DFT results

tetragonal Ti3Co4 (space group I4/mmm, tetragonal); r2SCAN meta-GGA (remark: doubtful: two programs disagree under PBEsol); magnetic moment: 0.72 μB/atom
BaPbScTiO6 (space group F-43m); r2SCAN meta-GGA; formation energy: -2.81 eV per atom
orthorhombic PbGe2SSe2 (space group Imm2, orthorhombic), pressure: 4 GPa; r2SCAN meta-GGA; first-shell S bond distance (max.): 2.829 Å; (V − V0)/V0: -8.571 %
1T-TiS2 (space group P-3m1, trigonal), uniaxial ε_[0001] = +2%, ε⊥ = 0; r²SCAN+D3(BJ); energy relative to the unstrained structure: 0.569 meV atom⁻¹; tension-positive uniaxial stress: 0.818 GPa
Zn2PbSe4 (space group I-4); PBE0; calculated energy band gap: 1.43 eV
hexagonal YNiIn (space group P-62m, hexagonal), biaxially strained by +2% in the (10-10) plane; r2SCAN meta-GGA; average DOS within approximately ±0.2 eV of the Fermi level: 0.764 states/eV per atom; half-trace of the in-plane stress tensor (compression negative): 2.492 GPa
monoclinic Ga2Al3BAs6 (space group Cm, monoclinic), biaxially strained by +2.4% in the (010) plane; DFT (PBEsol); volume per atom: 22.1 Å3/atom
trigonal SrRuFeO6 (space group P-31c, trigonal); DFT (PBEsol) (remark: doubtful); largest local magnetic moment (spin contribution): 1.729 μ_B
YOI (space group R-3m), -2.4% biaxial strain in the (0001) plane; vdW-DF; calculated energy band gap: 1.95 eV
orthorhombic FePtCo14 (space group Amm2, orthorhombic); PET-OMat-S (machine-learned potential); bulk modulus: 142 GPa
Co3Ni2 (space group P4/mmm), +1.5% biaxial strain in the (110) plane; DFT (PBEsol); ε⊥ (normal to the (110) plane): -1.788 %
tetragonal In2GeS4 (space group I-4m2, tetragonal), pressure: 4 GPa; DFT (PBEsol); volume per atom: 19.8 Å3/atom